DFT results

r2SCAN meta-GGA predicts that a neutral missing W atom (v_W) in α-KErW2O8 (W-rich) has a net magnetic moment change without the 4f contribution of 0.0 μ_B.